Relaxed structures from a DFT study of the reaction Al(C2H5)3* → Al(C2H5)2* + C2H5* on Al-terminated γ-TiAl(110) precovered with 8.8 Cl per nm²

They can include metastable forms and reference structures, such as a clean host or a free molecule. Learned potentials proposed many of the starting structures, and made any amorphous part.

A slab (Al48Cl12Ti36), relaxed in rev-vdW-DF2 with the first 48 atoms held:
96
Lattice="12.1905 0 0 -4.0635 11.2331 0 0 0 27.5" pbc="T T F"
Al 0 1.404 6
Al 4.064 1.404 6
Al 8.127 1.404 6
Al 0 4.212 6
Al 4.064 4.212 6
Al 8.127 4.212 6
Al 0 7.021 6
Al 4.064 7.021 6
Al 8.127 7.021 6
Al 0 9.829 6
Al 4.064 9.829 6
Al 8.127 9.829 6
Ti 2.032 0 7.404
Ti 6.095 0 7.404
Ti 10.159 0 7.404
Ti 2.032 2.808 7.404
Ti 6.095 2.808 7.404
Ti 10.159 2.808 7.404
Ti -2.032 5.617 7.404
Ti 2.032 5.617 7.404
Ti 6.095 5.617 7.404
Ti -2.032 8.425 7.404
Ti 2.032 8.425 7.404
Ti 6.095 8.425 7.404
Al 0 1.404 8.808
Al 4.064 1.404 8.808
Al 8.127 1.404 8.808
Al 0 4.212 8.808
Al 4.064 4.212 8.808
Al 8.127 4.212 8.808
Al 0 7.021 8.808
Al 4.064 7.021 8.808
Al 8.127 7.021 8.808
Al 0 9.829 8.808
Al 4.064 9.829 8.808
Al 8.127 9.829 8.808
Ti 2.032 0 10.212
Ti 6.095 0 10.212
Ti 10.159 0 10.212
Ti 2.032 2.808 10.212
Ti 6.095 2.808 10.212
Ti 10.159 2.808 10.212
Ti -2.032 5.617 10.212
Ti 2.032 5.617 10.212
Ti 6.095 5.617 10.212
Ti -2.032 8.425 10.212
Ti 2.032 8.425 10.212
Ti 6.095 8.425 10.212
Al 8.114 1.408 11.561
Al 4.056 4.175 11.62
Al 8.122 4.223 11.56
Al 4.072 7.01 11.593
Al 8.137 7.07 11.637
Al 4.059 9.818 11.578
Al 0.003 1.424 11.696
Al 4.036 1.379 11.684
Al -0.029 4.231 11.706
Al 0.03 7.001 11.706
Al -0.006 9.81 11.702
Al 8.134 9.85 11.692
Ti 10.041 0.044 12.941
Ti 6.156 2.78 12.892
Ti 6.145 5.638 12.919
Ti 10.029 5.601 12.992
Ti -1.996 8.389 13.032
Ti 6.067 8.454 13.009
Ti 2.108 11.212 13.006
Ti 10.055 2.833 13.071
Ti 1.994 2.861 13.07
Ti 2.179 5.602 13.06
Ti 2.112 8.406 13.074
Ti -2.037 11.215 13.065
Al 7.98 4.245 14.296
Al 4.162 7.006 14.323
Al 7.952 1.42 14.409
Al 4.421 4.283 14.388
Al 4.22 9.847 14.426
Al 7.415 9.853 14.749
Al 4.777 1.334 14.9
Al 7.18 7.016 14.948
Cl 2.325 1.454 15.04
Cl -1.442 6.816 15.003
Cl 1.234 4.385 15.067
Cl -2.391 9.729 15.058
Al -1.221 4 15.213
Al 1.122 7.215 15.154
Al 10.488 1.307 15.3
Al 1.663 9.884 15.317
Cl 4.65 3.207 16.43
Cl 8.552 1.625 16.674
Cl 3.607 9.592 16.684
Cl 7.41 11.1 16.791
Cl 0.517 11.067 16.864
Cl 7.661 6.958 17.035
Cl -1.352 4.283 17.325
Cl 1.137 7.008 17.281
